DFT results

ZnSnO3 with an amorphous structure, reaction Sn-O + H2 → Sn-H + H-O of one molecule with one Sn-O bond, one representative 2.18 Å bond, the attacked tin having 6 O neighbours and the leaving O having 1 Zn and 2 Sn neighbours at 96° and 118° from the bond, in the reacted configuration / r²SCAN+rVV10 (remark: a learned potential made the glass; reducing the cations instead may be far more favourable; the molecule falls apart with no barrier) / distance between the attacked Sn and the leaving O 3.41 Å / distance between the attacked Sn and the attacking H of the molecule 1.66 Å / interatomic distance between the reacting molecule's attacking H and the migrating H 2.92 Å / distance of the transferred hydrogen atom from the leaving oxygen atom 0.99 Å
SnO2 with an amorphous structure, reaction Sn-O + H2O → Sn-OH + H-O of one molecule with one Sn-O bond, product state at one 2.05 Å bond chosen for a low-energy transition state, attacked Sn bonded to 5 O, leaving O bonded to 3 Sn at 106° and 126° to that bond / r²SCAN+rVV10 (remark: a learned potential made the glass; other bonds change too; the attacked bond doesn't fully break) / distance between the attacked Sn and the leaving O 2.29 Å / interatomic distance from the attacked Sn center to the O of the reacting molecule 2.23 Å / O–H distance (O from the molecule, H the transferred atom) 1.91 Å / distance of the transferred hydrogen atom from the leaving oxygen atom 0.98 Å